compound  symmetry  method  remark  formation energy from the elements [eV per atom]  expt.
trigonal ordered Sc$_{0.5}$Al$_{0.5}$N  #156  WC  doubtful: it includes the strain energy of another functional's geometry  -1.54  -
Sc4GaN5  R-3m  rSCAN  doubtful: it includes the strain energy of another functional's geometry  -1.80  -
rhombohedral AgAsSe$_2$  #166  DFT-PBEsol  -  -0.09  AgAsSe2 (phase not stated): formation enthalpy -54.4 kJ/mol, or -0.141 eV/atom (298 K, EMF)
monoclinic Na$_2$AgBi$_3$S$_6$  #12  DFT-PBE  -  -0.58  -